First-principles data

clean Cu(111), surface Cu atom (bonded to 9 Cu, and to Br of the adsorbate; level with the adsorbate-free surface's top heavy atom; one of 4 alike) beside intact adsorbed HfBr4, coverage 1.14 per nm² by r2SCAN ΔSCF on r2SCAN+rVV10 geometries (remark: its lab check passed, but had no case like this) → Cu 2p3/2 BE (vs. E_F, one-point calibration to experiment) 932.63 eV, ΔBE(Cu 2p3/2) vs. the substrate peak -0.17 eV, Cu 2p3/2 CLS in the initial-state approximation, relative to the substrate peak -0.33 eV, final-state component of the Cu 2p3/2 CLS (referenced to the substrate line) 0.16 eV